DFT results

formula & case & method & remark & reactive adsorption energy from the gas (negative if exothermic) [eV] \\
\hline
HfI4/Si(100)-(2×1)-Cl (one Cl bonded to each dimer atom) & coverage 0.85 per nm², reacted: split into HfClI3 (with Cl from the surface, unbound) and I (on Si), 1 Hf-I bond opened & RPBE-D3//r2SCAN+rVV10 & not checked against measurements; other products may be lower & -0.60 \\